Formula  Symmetry  System  Method  Result
rutile CrO₂  P4₂/mnm, No. 136  uniaxial strain ε = +1% along [001]  GGA-PBEsol  electronic density of states near the Fermi level (within about 0.2 eV) 0.248 states/eV per atom; spin polarization P close to the Fermi level 100 %; maximum local spin moment 1.719 μ_B; strain-induced change in total energy 1.015 meV/atom; longitudinal stress in uniaxial tension (+) or compression (−) 3.701 GPa
MgZn3Sn2Si2N8  C2  +2.4% uniaxial strain along [100]  GGA-PBE  unit-cell parameter a 6.760 Å; length of lattice vector b 8.825 Å; c-axis lattice parameter 6.613 Å; theoretical density 5.270 g cm⁻³; average nearest-neighbor distance ⟨d_NN⟩ 1.888 Å; shortest Sn–neighbor distance in the first coordination shell 2.077 Å
B2 LaMg  Pm-3m  -  r²SCAN  electronic density of states near the Fermi level (within about 0.2 eV) 1.023 states/eV per atom; Fermi-surface average of v_F 3.446 10⁵ m/s
VTa₃O₁₀  Amm2, No. 38  under biaxial strain of +2.25% in the (100) plane  GGA-PBE  volume 17.5 A^3/atom
ZrAl₂BaO₆  R32, No. 155  -  GGA-PBE  unit-cell parameter a 5.402 Å; c-axis lattice parameter 13.32 Å; theoretical density 5.604 g cm⁻³; average nearest-neighbor distance ⟨d_NN⟩ 2.017 Å
Cu2InAlO4  P2/m  -2.4% biaxial strain in the (001) plane, other dimensions held  GGA-PBE  hole effective mass (harmonic mean over directions) 1.094 m0; strain-induced change in total energy 13.89 meV/atom; half-trace of the in-plane stress tensor (compression negative) -7.641 GPa
SiGe2Sb4  P21/m  -  r²SCAN  volume 33.2 A^3/atom
Ni₁₂Y₂As₇  P6̄, No. 174  under biaxial strain of +2% in the (0001) plane, other dimensions fixed  GGA-PBE  average nearest-neighbor distance ⟨d_NN⟩ 2.442 Å; shortest Ni–neighbor distance in the first coordination shell 2.302 Å; maximum first-shell Ni–neighbour separation r_max 3.054 Å